First-principles data

Task: estimate the r2SCAN result for an antimony-for-gallium substitution (SbGa) in cubic ordered Ga$_{0.75}$Al$_{0.25}$P (space group P$\bar{4}$3m) (ordered phase of the alloy).
Answer: nearest-neighbour Sb–P distance, charge state 0 2.61 Å and off-center displacement of Sb (charge state 0) 0.17 Å